Simulation summary

Task: estimate the PET-MAD-S 1.6 (machine-learned potential) result for N substituting for C (site 2 of 6) in Al4Hf2ZrC6 (space group R3m) (1 in 24).
Answer: substitution energy -3.3 eV

Q: What does DFT (PBEsol) give for V substituting for Nb in Hf4NbC4 (space group I4/m) (1 in 4)?
A: The substitution energy is 0.7 eV.

Task: estimate the DFT (r2SCAN) result for a Se-on-O substitution (Se_O) (site 1 of 2) in Ca2ZrPbO6 (space group R3, #146) (substituted fraction x = 1/24).
Answer: substitution energy 4.5 eV

Q: What does DFT (PBEsol) give for an Al-on-Zn substitution (Al_Zn) in Cd3ZnSe4 (space group P-43m, #215) (substituted fraction x = 1/4)?
A: The substitution energy is 0.3 eV.